{"formula": "V_Si near the SiO₂/Si₀.₇₅Ge₀.₂₅(110) interface (Si₀.₇₅Ge₀.₂₅ pseudomorphic to Si)", "case": "2.9 Å into the Si0.75Ge0.25 from interface 1, at a site bonded to 2 Ge + 2 Si", "xc": "TASK", "remark": "one site in one model; includes a wider rearrangement of the stack; the carrier is trapped on other atoms nearby; its rebonding leaves an atom further out short of a bond; not converged with the cell's size; the same calculation in HSE06 missed its lab check", "effective correlation energy U (charge 0) [eV]": 1.06, "effective correlation energy U (charge -1) [eV]": -0.19}
{"formula": "Zn₀.₆₇Mg₀.₃₃O:Se (wurtzite, 4.17% of anion sites substituted)", "case": "stress-free, one quasi-random Zn32Mg16O46Se2 cell, uniform polarization reversal through the layered hexagonal structure", "xc": "DFT-LDA", "remark": "not checked against measurements", "switching barrier [meV per formula unit]": 82.6, "energy of the reversed state relative to the start, with the dopants left in place [meV per formula unit]": 9.7, "spontaneous polarization (half the charge switched along c) [μC/cm²]": 81.9}
{"formula": "bare (011̄2) facet of Cr₂O₃", "case": "reaction Cr(CH3COO)2* + CH3COOH(g) → Cr(CH3COO)3* + H* (on O) at a top Cr atom (originally bonded to 5 O), 1.32 nm² cell", "xc": "RPBE//r²SCAN+rVV10", "remark": "not checked against measurements; a state may be metastable; the last uptake includes an O atom's return to its site", "reaction energy of the ligand's uptake [eV]": -1.26}
{"formula": "third intermediate in the aqueous cleavage of the Si-N bond of Si(NH2)2(OH)-NHSiH3 (a cluster model of silicon nitride) by water", "case": "2 further explicit waters, in pure water, associative path; at this point: adduct", "xc": "ωB97M-V/SMD//B3LYP-D4", "Si-N Wiberg bond order (bond to the leaving group)": 0.38, "intrinsic atomic orbital charge on the central Si [e]": 1.75, "intrinsic atomic orbital charge on the leaving N [e]": -0.93}
{"formula": "As substituting for Si at the coincidence interface of Si-terminated NiSi2(111) with Ta-terminated WC-type TaN(0001)", "case": "most stable site, one solute atom per 0.88 nm², matched at 7:12 surface cells, rotated by 10.9°, TaN strained by -1% and -1%", "xc": "r²SCAN", "remark": "an idealized interface, with no sites tried inside the TaN", "shortest As-Ni distance from the solute [Å]": 2.36, "shortest As-Ta distance from the solute [Å]": 2.65, "shortest As-Si distance from the solute [Å]": 2.88, "Bader charge of the As solute [e]": -0.64, "Voronoi volume of the As solute [Å³]": 15.4}
{"formula": "2H-MoTe₂ (space group P63/mmc) with Ge replacing 2.08% of the Te atoms (5.4×10²⁰ cm⁻³)", "case": "bulk layered crystal, periodic array of neutral dopants, at the undoped r2SCAN+rVV10 lattice, no spin-orbit coupling", "xc": "LAK on r²SCAN+rVV10 geometries", "remark": "not checked against measurements", "shift of the valence band edge on doping (aligned at the host's cores) [eV]": -0.021, "spectral weight kept by the valence band edge [%]": 94, "share of the valence band edge on Ge [%]": 0.2, "shift of the conduction band edge on doping (aligned at the host's cores) [eV]": 0.003, "spectral weight kept by the conduction band edge [%]": 92, "share of the conduction band edge on Ge [%]": 0.6}
{"formula": "fluorinated m-HfO₂(001) (7.6 bridging F nm⁻²), further modified with 5.7 nm⁻² of O each replaced by 2 F", "case": "recoil ejection of HfF from the surface, kick along the outward normal to the group HfF as a whole, which has 2 Hf-O and 5 Hf-F bonds to the surface and whose Hf lies 1.61 Å below the highest atom, 1.06 nm² cell at 0 K", "xc": "r²SCAN", "mean Bader charge of the O bonded to it (before the kick) [e]": -1.33}
{"formula": "H₂O(a) → OH(a) + H(a) on the Ir(211) surface with a preadsorbed oxygen density of 9.1 atoms/nm²", "case": "1.09 nm² cell", "xc": "optB88-vdW//rev-vdW-DF2", "remark": "the same calculation in rev-vdW-DF2 missed its lab check on clean surfaces' barriers; the layer has a lower arrangement that the search missed; the search may have missed a lower arrangement of the layer", "activation barrier from the adsorbed reactant [eV]": 1.40, "energy of the transition state relative to the gas-phase reactant [eV]": 0.38, "energy of the transition state less that on the clean surface, both relative to the gas [eV]": 0.46}
{"formula": "atomic N adsorbed on hydroxylated α-Al2O3(1-102), with 4.1 terminal OH and 4.1 bridging OH per nm²", "case": "coverage 0.82 per nm²", "xc": "r²SCAN+rVV10", "remark": "at best metastable, as a reacted form is lower in r2SCAN+rVV10; a bond of the surface opens", "shortest bond from adsorbate N to surface Al [Å]": 1.99, "shortest bond from adsorbate N to surface O [Å]": 1.43, "shortest hydrogen bond (O-H···N, from the surface's H to the acceptor) [Å]": 1.64}
{"formula": "α-cristobalite SiO₂(101) surface with 4.9 single silanol groups per nm²", "case": "Bi atom (in C6H18BiClSbSi2; bonded to Cl and Sb, and to O of the surface) of the adsorbed product of the step O-BiCl2* + Sb(SiMe3)3 → O-BiCl(Sb(SiMe3)2)* + SiMe3Cl (earlier: BiCl3 binds at O-H and loses Cl as HCl), coverage 0.61 per nm²", "xc": "PBEsol ΔSCF on r²SCAN+rVV10 geometries", "remark": "not checked against measurements; the product may have lower forms; less sure, as electrons probably drifted into a level that the hole pulls down", "core-level Bi 4f7/2 binding-energy shift (relative to Bi bonded to 3 Cl in gaseous BiCl3) [eV]": -2.18}
{"formula": "ScF3(100) at its sixfold site", "case": "reaction Sc(OCH3)2* + F* → Sc vacancy + ScF(OCH3)2(g) at a top Sc atom (originally bonded to 6 F), 1.62 nm² cell", "xc": "r²SCAN+rVV10", "remark": "not checked against measurements; includes a rearrangement of the surface; the vacancy's form may be peculiar to r2SCAN+rVV10", "desorption energy of the etch product [eV]": 4.79}
{"formula": "gas-phase reaction WCl5 + Si(OSiH3)3 → WCl4 + SiCl(OSiH3)3", "case": "second reactant: a molecular model of an E′ centre, which is a threefold Si with an unpaired electron; surface modeled: silica", "xc": "ωB97M-V//ωB97X-D3(BJ)", "remark": "not checked against measurements; strong spin-orbit coupling is left out", "reaction enthalpy at 298 K [kJ/mol]": -263.0, "Gibbs energy of reaction at 100 °C and 1 bar [kJ/mol]": -259.6, "Gibbs energy of reaction at 200 °C and 1 bar [kJ/mol]": -258.3, "Gibbs energy of reaction at 300 °C and 1 bar [kJ/mol]": -256.8, "Gibbs energy of reaction at 400 °C and 1 bar [kJ/mol]": -255.3}
{"formula": "In-Ga-Zn oxide (amorphous, 1:3:2 metal atomic ratio)", "case": "nearest metal to an H on metal at interstitial H (charge -1)", "xc": "HSE06 ΔSCF on r²SCAN geometries", "remark": "not checked against measurements; a learned potential made the glass; without the cell's charged background, about 0.2 eV higher per unit of positive charge; some sites include a lasting rearrangement of the glass; most sites probably have a lower form", "core-level Ga 2p binding-energy shift (relative to its element's mean in the defect-free film, mean over 12 sites where that is Ga) [eV]": -0.30, "core-level Ga 2p binding-energy shift (relative to its element's mean in the defect-free film, lowest of 12 sites where that is Ga) [eV]": -0.78, "core-level Ga 2p binding-energy shift (relative to its element's mean in the defect-free film, highest of 12 sites where that is Ga) [eV]": 0.07, "core-level Ga 2p binding-energy shift (relative to its element's mean in the defect-free film, mean over the 5 sites where it's bonded to 3 O and 1 H) [eV]": -0.30, "core-level Ga 2p binding-energy shift (relative to its element's mean in the defect-free film, mean over the 6 sites where it's bonded to 4 O and 1 H) [eV]": -0.30, "core-level In 3d binding-energy shift (relative to its element's mean in the defect-free film, mean over 5 sites where that is In) [eV]": -0.12}
{"formula": "(100)-oriented Si slab with a 2×1 reconstruction and every dimer atom singly terminated by Br", "case": "one impact of a neutral 50 eV Ar atom, incident along the normal, aimed at a point 0.1 Å from the highest Si atom, on a line that passes 0.77 Å from Br 2.1 Å above the top and 0.10 Å from Si at the top, slab at 0 K, depths below the host's highest atom, negative above it", "xc": "r²SCAN molecular dynamics", "remark": "one trajectory, not a mean", "gain in potential energy (at 190.8 fs) [eV]": 28.17, "gain in potential energy (at 524.9 fs) [eV]": 21.21}
{"formula": "MoCl₄* → MoCl₃* + Cl* on Mo(110) precovered with 10.7 NH/nm²", "case": "1.12 nm² cell", "xc": "optB88-vdW//rev-vdW-DF2", "remark": "the same calculation in rev-vdW-DF2 missed its lab check on clean surfaces' barriers; an adsorbed state may be short-lived", "activation barrier from the adsorbed reactant [eV]": 0.02}
{"formula": "h-BN", "case": "(C_N–Be_B) defect complex, at the measured lattice, charge +1, spin 1/2, about Cs symmetry, nucleus: N with 3 B at 1.44 to 1.45 Å, 2.48 Å from the atom with the most spin, mean of 2 alike", "xc": "HSE", "principal ¹⁴N hyperfine value (smallest in size) [MHz]": 1.94, "principal ¹⁴N hyperfine value (middle in size) [MHz]": 2.14, "principal ¹⁴N hyperfine value (largest in size) [MHz]": 6.76, "core-polarization part of the isotropic ¹⁴N hyperfine coupling [MHz]": -1.47}